Calculated properties

compound & space group & case & functional & remark & result \\
\hline
thermal ALD of W on W(110) from WCl6, then H2 & - & doses: 10 Pa for 2 s then 100 Pa for 10 s, with 5 s purges & a mean-field microkinetic model on RPBE//rev-vdW-DF2 (worse than guessing on published processes) & this model missed its lab check; depends on steps whose barriers are unknown; no growth of W; that may be false, as this functional puts deposition too far uphill & net number of W atoms deposited per unit area per cycle at 200 °C 0.00 atoms/nm² \\
reaction Hf(NH2)CpCl* → HfCp(NH)Cl* + H* on Hf/N-terminated HfN(100) & - & - & rev-vdW-DF2 & the barrier may be too low, as DFT didn't follow the whole path & nitrogen-hydrogen distance in the activated complex (bond being broken) 1.35 angstrom; ν‡ (magnitude of the imaginary frequency, fixed slab) 1445 cm^-1; net Bader charge on the adsorbate in the activated complex -0.64 e; ZPE difference between transition state and initial state -0.15 eV \\
In-Zn-O in the amorphous phase (In:Zn at. ratio 5:1) & - & Zn atom (bonded to 4 O; 3.55 Å from the defect) at an O vacancy (charge 0; the missing O was bonded to 3 In; nearest metals In at 1.8 Å, In at 1.9 Å, In at 2.2 Å, Zn at 3.4 Å and Zn at 3.5 Å) & r2SCAN meta-GGA & such values missed their lab check; a learned potential made the glass; it may ionize in a larger cell; includes a lasting rearrangement of the glass & electric quadrupole interaction constant C_Q(⁶⁷Zn) 37.7 MHz; ηQ 0.11 \\
amorphous mixed oxide of indium, gallium and zinc in the atomic proportions 1:1:4 & - & O atom (bonded to 1 In, 1 Ga and 1 Zn at 1.81 to 2.20 Å), undefected host, quenched structure no. 5 & HSE06 on r²SCAN geometries & such values missed their lab check; a learned potential made the glass & ¹⁷O C_Q 4.28 MHz \\
4H-SiC & No. 186 & (N_{C}–v_{C}) defect complex, hexagonal and quasi-cubic C sites, net spin 0 μB at charge +3 and 1 μB at charge +2, metastable configuration at charge +2 & HSE06 + one-dimensional multiphonon theory & the pair isn't bound at some charges; from an extrapolated curve; other routes probably dominate; such values missed their lab check badly, and real capture can be far faster & σn(T = 300 K) for direct multiphonon capture of an electron at a defect of charge +3 2.3e-21 cm²; σn(T = 150 K) for direct multiphonon capture of an electron at a defect of charge +3 1.1e-21 cm²; σn(T = 450 K) for direct multiphonon capture of an electron at a defect of charge +3 8.7e-21 cm²; Cn (300 K, direct multiphonon capture, defect charge q = +3 before capture) 4.4e-14 cm³/s; activation energy of the electron capture cross-section near 300 K, charge state +3 0.06 eV \\
In-Ga-O in the amorphous phase (In:Ga at. ratio 1:1) & - & O atom (bonded to 2 In and 1 Ga; 3.91 Å from the defect) at interstitial H (charge +1; as a hydroxyl; nearest metals Ga at 2.4 Å, Ga at 2.7 Å, In at 2.8 Å, In at 2.8 Å and In at 2.8 Å) & r2SCAN meta-GGA & not checked against measurements; a learned potential made the glass; without the cell's charged background, about 0.2 eV higher per unit of positive charge; with the core hole its sign may differ & initial-state ΔBE(O 1s) vs. the O mean in the defect-free film -0.33 eV; initial-state O 1s core-level binding energy shift relative to the same atom in the defect-free structure 0.15 eV \\
As vacancy near the pseudomorphic In0.5Ga0.5As/InP(001) interface & - & In0.5Ga0.5As side of interface 1, d = 3.7 Å, NN = 2 Ga + 2 In & HSE06 hybrid DFT & one site in one model & total spin moment in charge state -2 1 Bohr magnetons; shortest interatomic distance across the vacant site, Ga-In, for charge state q = -2 2.75 angstrom; largest atomic Hirshfeld spin population, on Ga, charge state -2 0.18 Bohr magnetons \\
In-Ga-O in the amorphous phase (In:Ga at. ratio 3:1) & - & mean spectrum of 8 random O atoms, defect-free quenched configuration #6, spectral broadening 1 eV, measured ZnO peak used as the energy calibration standard & r²SCAN with a full core hole & not checked against measurements; a learned potential made the glass & maximum cross-section σ_max of the 1st of 2 O K-edge absorption peaks 0.92 Mb; σ_peak (O K-edge, 2nd of 2 peaks) 0.73 Mb \\
monoclinic HfO2, space group P21/c, with Ca on 6.25% and W on 6.25% of cation sites & - & stress-free, Hf28Ca2W2O64 SQS supercell, one configuration & GGA-PBEsol & not checked against measurements & smallest pseudocubic lattice constant 5.105 angstrom; intermediate axis length of the pseudocubic unit cell 5.184 angstrom; longest cell edge in the pseudocubic setting 5.269 angstrom \\
In-Ga-O in the amorphous phase (In:Ga at. ratio 2:1) & - & O atom (bonded to 2 In and 2 Ga; 3.22 Å from the defect) at an O vacancy holding one H (charge +1; as H on metal; the missing O was bonded to 2 In and 1 Ga; nearest metals Ga at 1.9 Å, In at 2.3 Å, In at 2.6 Å, In at 3.2 Å and In at 3.4 Å) & r2SCAN meta-GGA & such values missed their lab check; a learned potential made the glass & ¹⁷O C_Q -2.24 MHz; ηQ 0.50 \\
aqueous conversion of [Hg(C3H2O4)(OH)(H2O)]⁻ (T-shaped, singlet, ligand bound by 1 carboxyl O) to [Hg(C3H3O4)(OH)2]⁻ (T-shaped, singlet, ligand bound by 1 carboxyl O, protonated at carboxyl O) & - & balanced by liquid water; ligand, in any protonation state: malonate & PBE0-D3(BJ)/SMD//B3LYP-D4 with no outer waters & not checked against measurements & ΔG° at 25 °C 6.7 kJ/mol \\
amorphous mixed oxide of indium, gallium and zinc in the atomic proportions 1:3:6 & - & O atom (bonded to 2 Ga and 2 Zn; to 1 Ga and 2 Zn without the defect; 2.64 Å from the defect) at interstitial H (charge -1; as H on metal; nearest metals Zn at 1.6 Å, Zn at 1.8 Å, Ga at 2.5 Å, Zn at 3.1 Å and Zn at 3.3 Å) & r2SCAN meta-GGA & not checked against measurements; a learned potential made the glass; usually not the lowest form at this charge; without the cell's charged background, about 0.2 eV higher per unit of positive charge; with the core hole its sign may differ & initial-state ΔBE(O 1s) vs. the O mean in the defect-free film -0.10 eV; initial-state O 1s core-level binding energy shift relative to the same atom in the defect-free structure 0.33 eV \\